DFT results

MgO (space group Fm-3m), interstitial Au by DFT (r2SCAN) => nearest-neighbor Au-O distance (charge state +3) 1.92 Å, nearest-neighbor Au-O distance (charge state +2) 1.93 Å, nearest-neighbor Au-O distance (charge state +1) 1.95 Å, nearest-neighbor Au-O distance (charge state 0) 2.24 Å, nearest-neighbor Au-O distance (charge state -1) 2.08 Å
t-ZrO2, Au_Zr by DD-RSH-CAM (remark: this charge state isn't settled) => nearest-neighbor Au-O distance (charge state -3) 2.39 Å, Δr(Au) from the lattice site, q = -3 0.00 Å
ZnInGaO4 (space group R3m), Au_i by hybrid DFT (HSE06) (remark: this charge state isn't settled) => nearest-neighbor Au-O distance (charge state +1) 1.96 Å
C-type Y2O3, Au_i by DFT (r2SCAN) (remark: the guest may have taken a host atom's site) => nearest-neighbor Au-O distance (charge state -1) 2.36 Å
anatase TiO2, Au_Ti by DD-RSH-CAM => nearest-neighbor Au-O distance (charge state -2) 2.08 Å, Δr(Au) from the lattice site, q = -2 0.06 Å, nearest-neighbor Au-O distance (charge state -3) 1.96 Å, Δr(Au) from the lattice site, q = -3 1.18 Å
ordered Hf0.5Zr0.5O2 (space group Cmmm), Au_Zr by hybrid DFT (HSE06) => nearest-neighbor Au-O distance (charge state +1) 2.00 Å, Δr(Au) from the lattice site, q = +1 0.00 Å, nearest-neighbor Au-O distance (charge state -1) 2.02 Å, Δr(Au) from the lattice site, q = -1 0.00 Å, nearest-neighbor Au-O distance (charge state -2) 2.16 Å, Δr(Au) from the lattice site, q = -2 0.00 Å
α-Ga2O3 (space group R-3c), Au_Ga by DFT (r2SCAN) => nearest-neighbor Au-O distance (charge state -1) 2.09 Å, Δr(Au) from the lattice site, q = -1 0.22 Å, nearest-neighbor Au-O distance (charge state -2) 2.13 Å, Δr(Au) from the lattice site, q = -2 0.72 Å
sinoite (Si2ON2), Au_Si by hybrid DFT (HSE06) => nearest-neighbor Au-O distance (charge state +1) 1.91 Å, Δr(Au) from the lattice site, q = +1 0.40 Å, nearest-neighbor Au-O distance (charge state 0) 1.95 Å, Δr(Au) from the lattice site, q = 0 0.44 Å, nearest-neighbor Au-N distance (charge state -1) 1.95 Å, Δr(Au) from the lattice site, q = -1 0.48 Å